Simulation summary

indium monophosphide (InP), N<sub>P</sub>–O<sub>P</sub> pair, charge 0, spin 1/2, about Cs symmetry, nucleus: P with 4 In at 2.55 to 2.63 Å, 2.63 Å from the atom with the most spin, mean of 2 alike / DFT-HSE06 / spin-up minus spin-down electron count in the atom's Voronoi cell 0.071 electrons / N<sub>s</sub>↑ − N<sub>s</sub>↓ in the atom's PAW sphere 0.009 electrons / l = 1 component of the spin population in the atom's PAW sphere 0.032 electrons / integrated d spin density inside the atomic PAW sphere 0.001 electrons
cyclo[C(CH<sub>2</sub>CH<sub>3</sub>)CH<sub>2</sub>CH<sub>2</sub>CHCH](ads) on Ir(100) / optB88-vdW//rev-vdW-DF2 (remark: the same calculation in rev-vdW-DF2 missed its lab check) / energy of formation from CH<sub>4</sub>(g) and H<sub>2</sub>(g) 4.26 eV
Ru/o-Hf<sub>0.5</sub>Zr<sub>0.5</sub>O<sub>2</sub>/Ru stack in short circuit ((111)-oriented Pca2_1 film, (0001)-oriented metal), 6 cation planes thick, ordered alloy, hcp Ru strained to fit the film, abrupt single-domain model, polarization counted from cubic fluorite, with Zr in place of all the outermost cations at its top interface, polarized away from the top interface, at the interface that the polarization points toward / r²SCAN+rVV10 (remark: not checked against measurements) / interfacial O–Ru contact density (O in the film, Ru in the electrode) 6.6 per nm² / min. contact length (film O to electrode Ru) 2.04 Å / mean interfacial bond length between film O and electrode Ru 2.09 Å / interfacial Zr–Ru contact density (Zr in the film, Ru in the electrode) 17.7 per nm² / min. contact length (film Zr to electrode Ru) 2.95 Å / mean interfacial bond length between film Zr and electrode Ru 3.40 Å
Ar solute at the CSL-matched Cu(111)‖Ru(0001) interface, solute coverage 1 atom per 0.72 nm², 13:12 coincidence cell, 16.1° rotation, Ru strained -2.7% and -2.7% / RPBE (remark: the same calculation in r2SCAN missed its lab check; an idealized interface, with no sites tried inside the Ru; the conductor would break within itself first) / change in Griffith work of interfacial separation per solute atom (Rice-Wang, negative if embrittling), solute on the ruthenium fracture surface -5.29 eV
amorphous multicomponent oxide with In, Ga and Zn cations in a mole ratio of 1:3:6, interstitial H (charge 0; as H on metal; nearest metals Zn at 1.7 Å, Zn at 1.7 Å, Ga at 2.8 Å, Zn at 2.8 Å and Zn at 3.1 Å) / DFT-HSE06 (remark: not checked against measurements; a learned potential made the glass; the structure isn't a minimum in HSE06) / −U/2 with U = E(q+1) + E(q−1) − 2E(q), positive if this form is never stable, counting only the hydride at -1 2.22 eV
gaseous CoCp(CO)(NCMe), name: (acetonitrile)(carbonyl)(cyclopentadienyl)cobalt / ωB97M-V//ωB97X-D3(BJ) (remark: a ground state's spin is unsure) / E<sub>el</sub>(S = 1) − E<sub>el</sub>(S = 0) 0.03 eV
Y,Cl-codoped polar orthorhombic ZrO<sub>2</sub> (Pca2₁) with Y on 6.25% of cation sites and Cl on 3.12% of anion sites, cell and ions relaxed to zero stress, single Zr<sub>30</sub>Y<sub>2</sub>O<sub>62</sub>Cl<sub>2</sub> SQS cell, single-domain state, 1 along the long axis, 3 along P measured from the fluorite phase / DFT-PBEsol (remark: not checked against measurements) / piezoelectric tensor component d<sub>33</sub> -3.9 pm/V / piezoelectric tensor component d<sub>31</sub> -2.1 pm/V / piezoelectric tensor component d<sub>32</sub> -3.7 pm/V / piezoelectric tensor component d<sub>15</sub> -3.2 pm/V / piezoelectric tensor component d<sub>24</sub> 9.4 pm/V / clamped-film piezoelectric coefficient d33,f along c -5.77 pm/V
Si-N bond scission by aqueous HF in Si(OH)<sub>3</sub>-NH<sub>2</sub> (a model cluster for Si3N4), associative pathway, 6 additional explicit waters, etchant concentration 1 mol/L / ωB97M-V/SMD//B3LYP-D4 (remark: this method missed its lab check) / reactant-complex free energy at 25 °C, referenced to the free reactants -11.7 kJ/mol / Gibbs energy of activation Δ‡G for TS1 measured from the isolated reactants (formation of the Si-F bond, 25 °C) 17.9 kJ/mol / Gibbs free energy of the intermediate (adduct) relative to the separated reactants at 25 °C -46.4 kJ/mol / Gibbs free energy ΔG at 25 °C of the second transition state, in which the Si–N bond breaks and H is transferred, referenced to infinitely separated reactants -26.7 kJ/mol / product-complex free energy at 25 °C, referenced to the free reactants -49.0 kJ/mol
α-cristobalite SiO2(101) with 4.9 F per nm², ligand transfer F* + HBr → Br* + HF, which hands Br to a top Si atom (originally bonded to 3 O and 1 F), 1.63 nm² cell / r²SCAN+rVV10 (remark: this method missed its lab check on barriers) / E<sub>a</sub> from the adsorbed state 1.81 eV / TS energy relative to separated reactants 1.58 eV / E<sub>a</sub>,rev (from the adsorbed products) 1.19 eV / E<sub>a</sub>,overall (largest rise from any state to a later one, incl. desorption) 1.81 eV
hydroxylated monoclinic HfO2(001), with 7.6 bridging OH per nm², surface O atom (bonded to 2 Hf, and to Si of the adsorbate; 0.7 Å below the adsorbate-free surface's top heavy atom; one of 2 alike) beside the adsorbed product of the step O-H* + Si2Cl6 → O-Si(SiCl3)Cl2* + HCl (SiCl3 = trichlorosilyl), coverage 0.95 per nm² / HSE06 ΔSCF on r²SCAN+rVV10 geometries (remark: its lab check passed, but had no case like this; the product may have lower forms) / O 1s core ionization energy (relative to the vacuum level of the surface with no adsorbate, calibrated using one experimental peak) 535.54 eV / O 1s BE shift from the substrate signal 0.23 eV
otherwise clean Ge(001)-2×1, reaction Ga(C2H5)2* → GaC2H5* + H* + C2H4(g) (β-hydride elimination; the group's β H atom goes to a surface Ge atom that is three or more bonds from its site) at the two atoms of one dimer (Ge-Ga(C2H5)2 and Ge-H), 2.56 nm² cell / transition-state theory on RPBE//r²SCAN+rVV10 (remark: not checked against measurements; the surface rearranged as it relaxed) / base-10 logarithm of the barrier-crossing rate constant in s⁻¹ at 300 °C 4.6 / base-10 logarithm of the barrier-crossing rate constant in s⁻¹ at 400 °C 5.8 / base-10 logarithm of the barrier-crossing rate constant in s⁻¹ at 500 °C 6.7
HfZrO4 (space group Pc), F on O's site next to Ti on Hf's site, polar orthorhombic phase, Hf and Zr in alternate (001) planes, charge -1, spin 1, on the O site with 2 Hf and 1 Zr at a mean 2.11 Å, about C1 symmetry, nucleus: Ti with 6 O at 2.16 to 2.40 Å and 1 F at 2.19 Å, part of the defect and with the most spin / r²SCAN on HSE06 geometries (remark: transition-metal guests' couplings missed their lab check; much of the isotropic part may be the PAW potential's error; the orbital term is left out, and may be large; in a test radical the isotropic part was over 25% off the all-electron value) / isotropic hyperfine parameter a for ⁴⁷Ti 21.1 MHz
beta-Ga2O3 (space group C2/m), Ca on Ga's site next to a vacancy of O, in its lowest form at each charge / DD-r²SCAN (remark: not checked against measurements) / min eig(P<sub>ij</sub>), elastic dipole tensor, q = +1, E<sub>F</sub> − E<sub>VBM</sub> = 0 (positive for expansion) 5.8 eV / intermediate principal value of the elastic dipole tensor (positive = expansive) for charge state +1, Fermi level at the VBM 11.5 eV / highest elastic dipole principal value for the defect with charge +1, Fermi level at the top of the valence band (expansion positive) 15.8 eV
amorphous silicon oxycarbide with 9% C and no H (modelled as Si42C10O64), reaction Si-C + HBr → Si-Br + H-C of one molecule with one Si-C bond, at one 1.88 Å bond picked for a low transition state, with the attacked Si bonded to 2 O and 2 C, and the leaving C to 4 Si at angles of 87°, 109° and 139° to the bond / transition-state theory on r²SCAN+rVV10 (remark: not checked against measurements; the glass is a bond-switching model; may be several orders of magnitude too high; rough, as the saddle's unstable mode wasn't resolved; no tunnelling or back reaction) / common logarithm of the rate constant in s⁻¹ at T = 25 °C, given a molecule neighboring the bond -18.6 / log10(r/s⁻¹) for the per-bond rate r at 25 °C and an equilibrium gas pressure of 1 bar -18.9
V_C near the interface of SiO<sub>2</sub> on the 4H polytype of SiC, (1-100) face, interface 2, site 0.2 Å inside 4H-SiC, with 1 O and 3 Si nearest neighbours bonded / DFT-HSE06 (remark: one site in one model; shallow levels aren't counted; the defect moves or rebonds away from this site; includes a wider rearrangement of the stack) / lowest-formation-energy charge state with the Fermi level at the valence band edge of 4H-SiC 2 e / thermodynamically stable charge state with the Fermi level at the 4H-SiC CBM 0.00 e
fivefold-coordinated site on GaF<sub>3</sub>(01-12), reaction Ga* + 3 F* + Hacnac(g) → Ga vacancy + GaF2(acnac)(g) + HF(g) (acnac = 4-iminopent-2-en-2-olate) at a top Ga atom (originally bonded to 5 F), 2.01 nm² supercell / rev-vdW-DF2//r²SCAN+rVV10 (remark: r2SCAN+rVV10 missed its lab check on which materials etch) / overall energy of reaction per atom etched 2.74 eV